crystal	symmetry	case	experiment	method	calculated energy band gap [eV]
VSiC2	R3m	-	-	rSCAN	0.00
MgAl2GeO6	P-3m1	-2.4% biaxial strain in the (0001) plane	-	rev-vdW-DF2	0.27
C20H17N3O3	P1	at 0.5 GPa	-	DD-PBE0	5.33
ordered Ta1.5Nb0.5O5	P1	uniaxial [100] strain of -3%	-	DFT-LDA	2.62
W8Zn	I4/mmm	-	-	r²SCAN	0.00
ordered Ba0.5Ca0.5AgAs	P-3m1	uniaxial [11-20] strain of -1.5%	-	GW (G0W0@HSE06)	0.46
Rb2NaCoH6	P-3m1	sheared by +1.2% between the [0001] and [1-100] axes	-	HSE	4.18
BaSrCuP2	Cmc21	+2% equibiaxial strain in (001)	-	r²SCAN	0.00
WTe2	P-6m2	-	WTe2 (1T', 6-layer polytype): band gap 0.06 eV (quantum spin Hall monolayer on bilayer graphene/6H-SiC, scanning tunneling spectroscopy)	HSE	1.32
OsGa2	Fddd	-	-	r2SCAN+rVV10	0.90
InSn3	I-42d	-	-	rMS-RPBEl	0.00
Be3Hg3SeTe5	P3m1	+1% uniaxial strain along [0001]	-	HSE	0.31
InSc2Ni	P4/mmm	-	-	HSE	0.00
LaPd4Al2	I4/mmm	-	-	DFT-LDA	0.00
K4Cd4As2BiSb	I4mm	-	-	r2SCANh	0.83
SrPbO2	P-3m1	at the lattice parameters of BaSrO2	-	r2SCAN+rVV10	1.33